Calculated properties

crystal; symmetry; case; functional; remark; result
rhombohedral Sb; R-3m; +0.5% biaxial strain in the (0001) plane; GGA-PBEsol; -; "strain energy E_s 0.478 meV/atom; mean biaxial stress (tension positive) 0.502 GPa"
vacancy-ordered double perovskite Rb₂TeCl₆; -; biaxial ε_∥ = -2.4%, (001) plane; PET-MAD-S 1.6 (machine-learned potential); -; "strain energy E_s 2.821 meV/atom; mean biaxial stress (tension positive) -0.669 GPa"
MgZn₂S₃; P3m1; biaxial ε_∥ = +1%, (0001) plane; LDA; -; "strain energy E_s 1.575 meV/atom; mean biaxial stress (tension positive) 1.430 GPa"
CoNi₂Si₆; Immm; uniaxially strained by +1% along [100]; GFN1-xTB (tight binding); -; "strain energy E_s 0.354 meV/atom; uniaxial normal stress (compression negative) 0.765 GPa"
ordered Ga₀.₂₅Al₀.₇₅N; P3m1; +1.6% strain along [0001], no Poisson relaxation; PET-OMAD-S+D3(BJ) (machine-learned potential); -; "strain energy E_s 3.052 meV/atom; uniaxial normal stress (compression negative) 5.822 GPa"
Sc₃TiN₄; Pm3̄m; uniaxially strained by +1% along [111]; SevenNet-0 (machine-learned potential); -; "strain energy E_s 0.831 meV/atom; uniaxial normal stress (compression negative) 2.452 GPa"
CdHg₅Te₆; P31m; +2.25% shear, axes [11̄00] and [0001]; Stillinger-Weber (force field); doubtful: the cell may not be fully relaxed; strain energy E_s 0.737 meV/atom
Al₂O₃; R3m; uniaxially strained by +2.4% along [0001]; PET-MAD-S 1.6+D3(BJ) (machine-learned potential); -; "strain energy E_s 6.381 meV/atom; uniaxial normal stress (compression negative) 9.299 GPa"
ordered Mg₀.₅Zn₀.₅O; P3m1; biaxial ε_∥ = -1.5%, (112̄0) plane; PBEsol+D3; -; "strain energy E_s 2.093 meV/atom; mean biaxial stress (tension positive) -1.806 GPa"
BaAg₂Se₂; I4/mmm; biaxial ε_∥ = -2%, (001) plane; GGA-PBE; -; "strain energy E_s 5.737 meV/atom; mean biaxial stress (tension positive) -1.760 GPa"
hafnon (HfSiO₄); -; +2.25% shear, axes [100] and [001]; GGA-PBE; -; "strain energy E_s 1.847 meV/atom; τ_shear 2.362 GPa"
ordered Si₀.₅Ge₀.₂₅Sn₀.₂₅; P3m1; biaxial ε_∥ = -3%, (0001) plane; GFN1-xTB (tight binding); -; "strain energy E_s 12.43 meV/atom; mean biaxial stress (tension positive) -2.681 GPa"
SrCaSTe; R3m; uniaxially strained by +2% along [0001]; GGA-PBE; -; "strain energy E_s 1.976 meV/atom; uniaxial normal stress (compression negative) 1.157 GPa"
Cu₃Sn; P6₃/mmc; uniaxially strained by +3% along [11̄00]; GGA-PBEsol; doubtful: the k-mesh, or the interpolation on it, may be too coarse; strain energy E_s 2.517 meV/atom
PbSnTe₂; Pmma; +1% biaxial strain in (001), no Poisson relaxation; GGA-PBEsol; -; "strain energy E_s 1.800 meV/atom; mean biaxial stress (tension positive) 0.997 GPa"
TaGa3; I4/mmm; -1% biaxial strain in the (001) plane; PET-OMAD-S (machine-learned potential); -; "strain energy E_s 3.147 meV/atom; mean biaxial stress (tension positive) -3.264 GPa"